r2SCAN+rVV10//rev-vdW-DF2 predicts that the surface step RuO(acac)* → RuO* + acac* on the Ru(0001) surface (acac: acetylacetonate) (remark: this method puts whole depositions too far uphill) has a reaction energy (each species adsorbed separately) of 0.16 eV.